{"formula": "amorphous SiO2 with 4.1 OH per 100 Å² of surface", "case": "tricarbonyl(trimethylenemethane)ruthenium adsorbed on a full inhibitor layer of HCOOH (bound by HCOOH + OH* → CHO2* + H2O; 4.1 per nm²), less one molecule per cell,, in-plane cell area 1.45 nm², pressure of the gas 10 Pa", "xc": "transition-state theory on ωB97M-V//r2SCAN+rVV10", "remark": "not checked against measurements; one patch of a glass that a learned potential made; the slab has a lower form; with estimated vibrations", "log10 of the equilibrium fractional coverage by the intact molecule at 250 °C, ignoring reactions": -8.4}
{"formula": "clean Ru(0001)", "case": "bis(ethylcyclopentadienyl)ruthenium adsorbed on a full inhibitor layer of 2,2,6,6-tetramethyl-3,5-heptanedione (enol) (bound by Hthd → C11H19O2* + ½ H2; 1.9 per nm²), in-plane cell area 1.57 nm², pressure of the gas 10 Pa", "xc": "transition-state theory on rev-vdW-DF2//r2SCAN+rVV10", "remark": "not checked against measurements; with estimated vibrations", "log10 of the equilibrium fractional coverage by the intact molecule at 250 °C, ignoring reactions": -9.8}